Computed values

Within N12, Au1 Ca1 Sb1 Sr1 (F-43m) is found to have a lowest optical phonon at the zone centre (negative if imaginary) of 55.20 cm⁻¹.
CoNi5 (P-62m) (on the lattice of CoPd5) was studied in r2SCAN, where its net moment equals 1.04 μB/atom.
Within PBEsol+D3, Al6 As5 P1 (C222) (+1.5% biaxial strain in the (001) plane, other dimensions held) is found to have a calculated smallest direct gap of 1.288 eV.
Ba1 Bi2 Hf1 (R-3m) (-1% biaxial strain in the (0001) plane) was studied in r²SCAN+SOC, where its calculated band gap equals 0.00 eV.
Within r²SCAN+SOC, As1 Ba1 Ge2 P1 Ru4 Sr1 (Amm2) is found to have a density of states within about 0.4 eV of the Fermi level of 0.457 states/eV per atom.
Within r2SCAN, In1 S1 Sb1 Sn1 (R3m) is found to have an energy of formation of -0.27 eV/atom.
Within r2SCAN, Ag1 Mg1 Zn1 (I4mm) is found to have a density of states within about 0.2 eV of the Fermi level of 0.238 states/eV per atom, a mean Fermi velocity of 12.04 10⁵ m/s, a Drude plasma energy (mean over directions) of 7.779 eV, a Drude plasma energy (in the basal plane) of 8.236 eV, a Drude plasma energy (along c) of 6.772 eV and a resistivity times mean free path, ρλ (mean over directions) of 10.16 10⁻¹⁶ Ω m².
Ga6 In2 S1 Se7 (P3m1) was studied in HSE06+D3(BJ) (remark: without LO-TO splitting), where its top optical phonon equals 329 cm-1.
Au3 Sr1 (R-3m) was studied in PBEsol, where its volume equals 23.4 Å³/atom.
Within r2SCAN, Ag1 Cu3 In1 (Cm) (at 20 GPa) is found to have a density of states within about 0.2 eV of the Fermi level of 0.257 states/eV per atom.
Ta1 Ti2 W3 (P4/mmm) was studied in PBEsol, where its lowest optical phonon at the zone centre (negative if imaginary) equals 61.12 cm⁻¹.
CsCl-type CdO was studied in PET-OMAD-S (machine-learned potential), where its energy relative to the zinc blende structure equals 309.2 meV/atom.
Within PBEsol, Cl6 In2 Na1 Sc1 (R3) (remark: doubtful) is found to have a mean electron mass of 3.02 m_e.
Within HISS, ZnGa2SiAs4 (I-42m) (+1% biaxial strain in the (100) plane) is found to have a volume of 22.1 Å³/atom.
C2 La1 Lu1 (R-3m) was studied in r2SCAN, where its calculated band gap equals 0.00 eV.
AgLiIn2Se4 (I-4) was studied in SCAN (remark: doubtful: it includes the strain energy of another functional's geometry), where its energy of formation equals -0.74 eV/atom.